DFT results

1. Eu3GaO in Pm-3m, +3% uniaxial strain along [111]: r²SCAN+rVV10 (remark: doubtful) density of states within about 0.2 eV of the Fermi level 1.608 states/eV per atom, spin polarisation near the Fermi level 47.98 %
2. W2Ir3Co3 in Amm2: WC density of states within about 0.2 eV of the Fermi level 0.732 states/eV per atom, spin polarisation near the Fermi level 2.19 %, largest spin moment on one atom 0.402 μB